compound, symmetry, system, theory, remark, result, observed
PdCo2RhO6, R3, R3 order with 100% unlike pairs, DFT-PBEsol, -, highest spin moment of any atom 0.431 Bohr magnetons, -
SrLaGaO4, I4mm, -, MACE-MPA-0 (machine-learned potential), -, V/N 14 Å³/atom, -
Mg2Pt4B, Cmmm, at 6 GPa, vdW-DF3-opt1, -, electronic DOS in a window of about ±0.2 eV centered on the Fermi energy 0.292 states/eV per atom, -
O₁₂Rh₂Y₅, C2/m, at 16 GPa, MACE-MPA-0 (machine-learned potential), -, V/N 12 Å³/atom, -
AgAs₂Na₅S₈, Pm, -0.75% uniaxial strain along [010], PET-OMAD-S (machine-learned potential), -, V/N 25 Å³/atom, -
InPbPt₁₀, Pmmm, -, DFT (LDA), doubtful: it includes the strain energy of another functional's geometry, formation enthalpy -0.1 eV atom⁻¹, -
VPd2Au, Cmcm, -, hybrid DFT (HSE06), not the ground state, magnetic moment per atom 0.6 μB/atom, -
PS, C2/c, at 3 GPa, BEEF-vdW, -, computed E_gap 1.8 eV, -
Cs2NaFeBr6, Fm-3m, -, DFT-PBEsol, not the ground state, formation enthalpy -1.4 eV atom⁻¹, -
Ti3MoAl2, P4/mmm, -, PBEsol+DMFT, -, largest local d moment surviving at long times in the paramagnet 0.233 Bohr magnetons; largest instantaneous d-shell magnetic moment 1.723 Bohr magnetons; effective mass enhancement 1.181, -
cubic perovskite strontium stannate, -, +3% biaxial strain in the (111) plane, BLYP+D3(BJ), -, ΔE vs. the undeformed cell 20.02 meV atom⁻¹; direction-averaged in-plane stress σip (positive for tension) 7.278 GPa, -
Fe5SnAl4, P4/mmm, on the lattice of Fe5GaAl4, DFT (LDA), -, magnetic moment per atom 0.2 μB/atom, -
Ca₈Pt, Fm-3m, -, SG4, -, incompressibility 20 GPa, -
ordered MgSi₀.₂₅Ge₀.₇₅P₀.₅As₁.₅, P1, -, HSEsol, -, computed min. direct gap 1.822 eV, -
ordered ScIn₀.₅Ga₀.₅O₃, R3, R3 order with 67% unlike pairs, DFT-PBEsol, doubtful, reciprocal of the direction-averaged inverse hole effective mass 2.164 m₀, -
MnFeB8, P2/m, -, HSEsol, -, magnetic moment per atom 0.1 μB/atom, -
CrPd12Sn3, P4/mmm, -, SevenNet-l3i5 (machine-learned potential), -, V/N 16 Å³/atom, -
PbHgSe2, Pnma, -, PBE0, -, computed min. direct gap 1.952 eV, -
CoNi, Pmma, at 9 GPa, TM, -, magnetic moment per atom 1.2 μB/atom, "Co0.5Ni0.5 (alloy, fcc, Fm-3m) at ambient pressure: saturation moment per atom = 1.173 μB (298 K)"
Hf₂NiRh, P4/mmm, -, DFT (r2SCAN), -, formation enthalpy -0.7 eV atom⁻¹, -
WO3, R-3c, on the lattice of TeO3, PET-MAD-S 1.6 (machine-learned potential), -, incompressibility 86 GPa, unstrained WO3 (P21/c): bulk modulus = 27 GPa
Ca₄O₆Ru, R-3c, -2.4% uniaxial strain along [0001], DFT-PBEsol, -, computed E_gap 0.0 eV, -
KCdCO₃H, P-6m2, -, DFT (r2SCAN), -, V/N 13 Å³/atom, -
As₂OYb₄, I4/mmm, -, hybrid DFT (HSE06), -, absorption edge at α = 10 μm⁻¹ 2.760 eV; R at 589 nm 25.64 %; refractive index at a wavelength of 589 nm 3.049; k at 589 nm 0.075; refractive index at a wavelength of 193 nm 1.724; k at 193 nm 1.858, -